{"formula": "CuGaI4", "sg": "I-4", "xc": "r²SCAN+rVV10", "vibrational free energy at 50 K [meV/atom]": 17, "vibrational free energy at 100 K [meV/atom]": 8, "vibrational free energy at 200 K [meV/atom]": -25, "vibrational free energy at 298 K [meV/atom]": -70, "vibrational free energy at 600 K [meV/atom]": -250, "vibrational free energy at 1000 K [meV/atom]": -549}